Compound & Symmetry & Case & Functional & Remark & Electronic density of states near the Fermi level (within about 0.2 eV) [states/eV per atom] \\
\hline
(010)-oriented W2TaTi surface & Imm2 & d_slab = 9.0 Å & DFT-HSE06 & - & 0.599 \\
(001)-oriented Al2GaCa surface & Pnma & d_slab = 5.6 Å & TM & doubtful & 0.460 \\